DFT results

1. Nb2IrAl5 in C2/m, monoclinic: HSE elastic Debye temperature θD 363.6 K